According to DFT-r2SCAN, a neutral Ba vacancy (next to 3 Ge and 1 Si) in Ba4SiGe (R-3m) (24-atom cell, from the pure elements) has a defect formation enthalpy ΔH$_{f}$ of 2.1 eV.
At the r²SCAN+rVV10 level, cubic SrCaGa$_{4}$ (No. 216) shows a DOS within ~0.4 eV of E$_{F}$ of 0.423 states/eV per atom.
According to DFT-r2SCAN, tetragonal FePd$_{4}$ (No. 87) has a compression modulus of 184 GPa.
At the MS0 level, the (110) orthorhombic IrRh surface (No. 59) (film thickness 11.0 Å) (remark: doubtful: it includes the strain energy of another functional's geometry) shows a surface energy σ of 2.6 J m⁻².
At the DFT-r2SCAN level, Tl2Pd3Se4 (Fmmm) shows a V/N of 25 Å³/atom.
According to SG4, the (010) orthorhombic Ga$_{5}$P$_{2}$AsSb$_{2}$ surface (No. 44) (film thickness 8.1 Å) has a calculated VBM–CBM gap of 0.5 eV.
According to DFT-PBEsol, tetragonal CaCuO$_{2}$ (No. 123) has a DOS within ~0.4 eV of E$_{F}$ of 0.187 states/eV per atom.
At the HSEsol level, the (11-20) surface of CoNi3 (P-6m2) (7.4 Å film) (remark: doubtful: the cells may be in different spin or electronic states, so their differences needn't come from the stated change) shows a net spin moment of 1.1 μB/atom.